{"formula": "Bi₃SbTe₆", "case": "ultrathin sheet, in-plane εxx = εyy = +2.4%", "xc": "HSE06", "theoretical band gap Eg [eV]": 1.1}
{"formula": "wurtzite GaN", "sg": "P63mc", "case": "on the lattice of AlN", "xc": "PBE", "theoretical band gap Eg [eV]": 2.4, "lab value": "unstrained GaN (P63mc): band gap = 3.44 eV (direct)"}
{"formula": "PdSiC", "sg": "F4̄3m, #216", "case": "cell parameters taken from NiSiC", "xc": "PBEsol", "theoretical band gap Eg [eV]": 0.0}
{"formula": "Na₂SnCSiO₇", "sg": "P2₁/m, #11", "xc": "HSE06@PBE", "theoretical band gap Eg [eV]": 5.2}
{"formula": "WMo3C4", "sg": "P63/mmc", "case": "-2.4% biaxial strain in the (0001) plane", "xc": "LDA", "theoretical band gap Eg [eV]": 0.0}
{"formula": "SnSi₇", "sg": "R3, #146", "case": "P = 1.5 GPa", "xc": "TASK", "remark": "doubtful: so small a gap may close between the k-points", "theoretical band gap Eg [eV]": 0.1}
{"formula": "MgSiAs₂O₈", "sg": "Amm2, #38", "case": "+2% uniaxial strain parallel to [010]", "xc": "r2SCAN", "theoretical band gap Eg [eV]": 2.8}
{"formula": "AuSbS₂", "sg": "P3m1, #156", "case": "P = 1 GPa", "xc": "LDA", "theoretical band gap Eg [eV]": 0.0}
{"formula": "alpha-PbO2-type GeO2", "sg": "Pbcn", "xc": "PBE", "theoretical band gap Eg [eV]": 1.5, "lab value": "GeO2 (amorphous): optical gap = 5.6 eV (absorption edge, fused glass)"}
{"formula": "CsI", "sg": "Pm3̄m, #221", "case": "cell parameters taken from TlI", "xc": "PBE+SOC", "theoretical band gap Eg [eV]": 3.5, "lab value": "CsI (B2 (CsCl type), Pm-3m): band gap = 6.4 eV (at zero pressure)"}
{"formula": "Ga₄SeS₃", "case": "ultrathin sheet, +1.6% in-plane uniaxial strain perpendicular to the shortest lattice vector, other dimensions fixed", "xc": "HSE06@PBE", "theoretical band gap Eg [eV]": 2.9}
{"formula": "Hg₄Se₃Te", "sg": "P3m1, #156", "case": "cell parameters taken from Cd₄Se₃Te", "xc": "HSE06", "theoretical band gap Eg [eV]": 0.0}
{"formula": "AlInN₂", "sg": "P4̄m2, #115", "xc": "GW (G₀W₀@PBE)", "theoretical band gap Eg [eV]": 1.9, "lab value": "Al0.5In0.5N (alloy, wurtzite, P63mc): optical gap = 2.56 eV (film, sputtered on sapphire, degenerate n-type 10^20-10^21 cm-3, Burstein-Moss shifted)"}
{"formula": "Ga₅BiAl₂O₁₂", "sg": "R3, #146", "xc": "r2SCAN", "theoretical band gap Eg [eV]": 2.6}
{"formula": "GaS", "case": "ultrathin sheet, cell parameters taken from GaSe", "xc": "HSE06@PBE", "theoretical band gap Eg [eV]": 2.4}
{"formula": "Pt₃Te₂", "case": "ultrathin sheet", "xc": "PBE", "theoretical band gap Eg [eV]": 0.0}
{"formula": "GeSi₂N₄", "sg": "Imma, #74", "case": "biaxially strained by -0.8% in the (001) plane", "xc": "optB86b-vdW", "theoretical band gap Eg [eV]": 1.9}
{"formula": "CdHgZnS₃", "sg": "P3m1, #156", "xc": "GW (G₀W₀@PBE)", "theoretical band gap Eg [eV]": 1.2}
{"formula": "Zr₃N₂O₃", "sg": "Cmcm, #63", "xc": "PBE", "theoretical band gap Eg [eV]": 2.8}
{"formula": "BiSbSe₃", "case": "ultrathin sheet, uniaxial strain of +2% parallel to the shortest primitive vector", "xc": "HSE06@PBE", "theoretical band gap Eg [eV]": 1.0}
{"formula": "CoZnSi₂As₂", "sg": "R3m, #160", "xc": "PBE", "theoretical band gap Eg [eV]": 0.0}
{"formula": "Sn₄Ge₃Si₅", "sg": "Cm, #8", "case": "P = 6 GPa", "xc": "PBE", "remark": "doubtful: the gap is so narrow that the bands may be crossed or inverted", "theoretical band gap Eg [eV]": 0.1}
{"formula": "HfTiSi2O8", "sg": "I-4m2", "xc": "revPBE", "theoretical band gap Eg [eV]": 2.6}
{"formula": "SnZnO₂", "sg": "P4mm, #99", "case": "P = 6 GPa", "xc": "rev-vdW-DF2", "theoretical band gap Eg [eV]": 0.7}
{"formula": "In₄P₃Sb", "sg": "Cm, #8", "xc": "r2SCAN", "theoretical band gap Eg [eV]": 0.2}
{"formula": "SiS₂", "sg": "P2₁/c, #14", "xc": "LDA", "theoretical band gap Eg [eV]": 2.7}
{"formula": "α-quartz SiO₂", "case": "P = 10 GPa", "xc": "HSE06@PBE", "theoretical band gap Eg [eV]": 8.2, "lab value": "SiO2 (hexagonal, P3121) at ambient pressure: band gap = 8.9 eV (direct)"}
{"formula": "tetragonal AgI", "sg": "P4/nmm, #129", "case": "biaxially strained by +3% in the (001) plane", "xc": "GW (G₀W₀@PBE)", "theoretical band gap Eg [eV]": 2.2, "lab value": "unstrained AgI (wurtzite, P63mc): band gap = 2.8 eV (300 K)"}
{"formula": "PtNiSi₂", "sg": "Pmc2₁, #26", "case": "biaxially strained by -1.6% in the (100) plane", "xc": "PBE", "theoretical band gap Eg [eV]": 0.0}
{"formula": "Ga₃V₃N₈", "sg": "P6̄, #174", "case": "+1.6% uniaxial strain parallel to [112̄0]", "xc": "revPBE", "remark": "doubtful: the gap is so narrow that the bands may be crossed or inverted", "theoretical band gap Eg [eV]": 0.0}
{"formula": "Zr₃SSe₅", "sg": "P3m1, #156", "xc": "HSE06@PBE", "theoretical band gap Eg [eV]": 1.1}
{"formula": "As4S4TeSe", "sg": "Imm2", "case": "+3% uniaxial strain along [100], other dimensions held", "xc": "HSE06@PBE", "theoretical band gap Eg [eV]": 2.1}